DFT results

| compound | space group | system | method | result |
|---|---|---|---|---|
| La18ThTa4PoO42 | Cm | no spin | r2SCANh | density 7.07 g/cm³ |
| Cu11Bi10Sb2S23(001) slab | Pm, No. 6 | - | the study of adsorption in HSE06+D4 (starting from r2SCAN's structures) | adsorption energy of S by HSE06+D4 -0.43 eV; adsorption energy of H less that of S by HSE06+D4 0.30 eV |
| AlCuSi2P4 | I-42m, No. 121 | - | DFT-r2SCAN | volume 18.4 Å³/atom |
| AgCu4La(110) slab | F-43m, No. 216 | - | DFT-r2SCAN | work function 3.48 eV |